{"compound": "CsErS2", "space_group": "R-3m", "system": "-2.4% biaxial strain in the (0001) plane", "method": "r2SCAN", "average volume per atom [A^3/atom]": 27.7}